Simulation summary

When the (110) surface plane of Mg2Ga2Al3 in C2/m, no. 12 (11.2 Å film) is calculated with hybrid DFT (HSE06), the work function is 3.66 eV.
We ran DFT-LDA on the (110) surface plane of Hf2Pt2InSb in I-42d, no. 122 (8.9 Å film) and found that its work function is 4.19 eV.
We ran hybrid DFT (HSE06) on the (0001) surface plane of Au6AgSn8 in R-3, no. 148 (12.5 Å film) and found that its work function is 4.18 eV.
When the (010) surface plane of Zr6FeCo5 in Cmmm, no. 65 (6.7 Å film) is calculated with DFT (PBEsol), the work function is 3.95 eV.
We ran BEEF-vdW on the (100) surface plane of CaNiSi3 in I4mm, no. 107 (8.1 Å film) and found that its work function is 4.28 eV.
When the (110) surface plane of Ti2NbSb in P4/mmm, no. 123 (9.7 Å film) is calculated with r2SCAN+SOC, the work function is 4.27 eV.
When the (110) surface plane of NbW2Mo8 in C2/m, no. 12 (8.3 Å film) is calculated with WC, the work function is 3.85 eV.
When the (10-10) surface of Zr2N in P-3m1 (5.6 Å film) is calculated with DFT (r2SCAN), the work function is 3.17 eV.
We ran DFT (PBEsol) on the (11-20) surface of Ti2TaNbC3 in R3m (6.2 Å film) and found that its work function is 3.61 eV.
We ran DFT-LDA on a nanosheet of Sn2S3Te in Pmc21, no. 26 (1 layer) (remark: doubtful) and found that its work function is 5.87 eV.
We ran hybrid DFT (HSE06) on the (110) surface plane of Ta5Mo4Ni in P4/mmm, no. 123 (9.0 Å film) and found that its work function is 4.73 eV.
We ran DFT (PBEsol) on the (100) surface plane of W5Mo4 in C2/m, no. 12 (4.7 Å film) and found that its work function is 4.37 eV.
We ran TM on the (001) surface plane of PtPS in P213, no. 198 (5.8 Å film) and found that its work function is 4.91 eV.
When the (001) surface plane of ScGe in Pnma, no. 62 (8.1 Å film) is calculated with DFT (PBEsol), the work function is 3.82 eV.
When a (110) film of Pt3Cu (about 10 Å thick ({100} on the underlying cubic axes), with Ti for the outermost Pt) is calculated with hybrid DFT (HSE06), the work function is 4.03 eV.
When the (100) surface of Pd2PtGe2 in Cmc21 (5.7 Å film) is calculated with DFT (PBEsol), the work function is 4.83 eV.